Crystal, System, Functional, Remark, Result
"thermal ALD process for MoSi2 with a MoF6 dose, then a SiH2I2 dose, on Mo/Si-terminated tetragonal MoSi2(110)", "doses: 10 Pa for 2 s then 100 Pa for 10 s, with 5 s purges", a mean-field microkinetic model on RPBE//rev-vdW-DF2 (worse than guessing on published processes), "this model missed its lab check; some by-products' volatility is assumed; saturation is unsure, as dense layers rebuild the surface; self-limited growth; the amount may depend on the film's assumed reach", net Mo growth per cycle (200 °C) 2.5 atoms/nm²; net Si growth per cycle (200 °C) 4.9 atoms/nm²; net Mo growth per cycle (300 °C) 3.5 atoms/nm²; net Si growth per cycle (300 °C) 7.0 atoms/nm²; net Mo growth per cycle (400 °C) 6.2 atoms/nm²; net Si growth per cycle (400 °C) 12 atoms/nm²
"Mo growth on Mo(111) by thermal ALD, half-cycle A: MoF6, half-cycle B: Al(CH3)3", "doses: 10 Pa for 2 s then 100 Pa for 10 s, with 5 s purges", a mean-field microkinetic model on r2SCAN+rVV10//rev-vdW-DF2 (worse than guessing on published processes), "this model missed its lab check; saturation is unsure, as dense layers rebuild the surface; no growth of Mo, with solid C favoured; that may be false, as this functional puts deposition too far uphill", net Mo growth per cycle (100 °C) 0.00 atoms/nm²; net Mo growth per cycle (200 °C) 0.00 atoms/nm²; net Mo growth per cycle (300 °C) 0.00 atoms/nm²; net Mo growth per cycle (400 °C) 0.00 atoms/nm²